Calculated properties

| Formula | Symmetry | Functional | Remark | Result |
|---|---|---|---|---|
| RbNdS2(10-14) [R-3m]/LiAlGe(110) [F-43m] | - | r2SCAN+rVV10 with HSE06 band edges | 4f levels left out | valence offset (film less substrate) -2.64 eV; conduction offset (film less substrate) 0.108 eV |
| CaI2/GaS van der Waals heterostructure | - | r2SCAN+rVV10 with HSE06 band edges | this method failed a lab check: barrier for holes | hole barrier from the lower sheet into the upper 0.264 eV |
| FeP2(010) [Pnnm]/Al2O3(0001) [R-3c] | - | r2SCAN+rVV10 with HSE06 band edges | - | valence offset (film less substrate) 1.38 eV; conduction offset (film less substrate) -5.21 eV |
| Sn(110) [I4_1/amd]/NbB2(10-11) [P6/mmm] | - | r2SCAN+rVV10 | - | work of separation 1.61 J/m²; shortest distance across 2.37 Å; contact potential 0.138 eV |
| Pm-3m HoMg(110) on Im-3m Ta(110) | - | r2SCAN+rVV10 | - | work of separation 3.06 J/m²; shortest distance across 3.00 Å; contact potential -1.23 eV |
| Fm-3m Co(111) on Immm V3B4(001) | - | r2SCAN+rVV10 | - | shortest distance across 2.36 Å; contact potential 1.07 eV |
| MgI2(0001) [P-3m1]/CaZn2P2(0001) [P-3m1] | - | r2SCAN+rVV10 | - | work of separation 0.316 J/m²; shortest distance across 3.17 Å; interface dipole -0.946 eV |
| Fd-3m ZnGa2O4(110) on Fd-3m Ge(110), fit 2 | - | r2SCAN+rVV10 with HSE06 band edges | - | valence offset (film less substrate) -3.78 eV; conduction offset (film less substrate) -0.0288 eV |
| Sb(0001) bonded to NaTaO3(001) | - | r2SCAN+rVV10 | this method failed a lab check: a work of adhesion's change between two substrates | work of separation 0.300 J/m²; work of adhesion (at most twice the metal's surface energy) 0.295 J/m²; contact angle 91.0 degrees |
| In3HgBa2 | Cm | DFT (r2SCAN) | - | smallest cell that fits GaN(0001) within 2% 219 Å²; strain at the best simple match to GaN(0001) 18.5 % |
| Mg(0001) [P6_3/mmc]/AlInP2(112) [P-4m2] [zincblende (110)] | - | r2SCAN+rVV10 | this method failed a lab check: work of separation | work of separation 1.04 J/m² |
| ScNiSb(110) [F-43m]/MgO(100) [Fm-3m] | - | r2SCAN+rVV10 with HSE06 band edges | - | valence offset (film less substrate) 4.08 eV; conduction offset (film less substrate) -2.26 eV |
| Ta(111) [Im-3m]/Cs2SnCl6(111) [Fm-3m], fit 3 | - | r2SCAN+rVV10 | - | shortest distance across 2.41 Å; interface dipole 0.358 eV |
| RbNdSe2(0001) [R-3m]/RbTbSe2(0001) [R-3m], fit 3 | - | r2SCAN+rVV10 with HSE06 band edges | 4f levels left out | valence offset (film less substrate) -0.0745 eV; conduction offset (film less substrate) -0.104 eV |
| ZnPtF6(01-12) [R-3]/BiVO4(010) [C2/c] | - | r2SCAN+rVV10 with HSE06 band edges | - | valence offset (film less substrate) -0.734 eV; conduction offset (film less substrate) 0.395 eV |
| zinc-blende GaBi | F-43m | r2SCAN+rVV10 | - | net magnetic moment 0.00 μB per atom |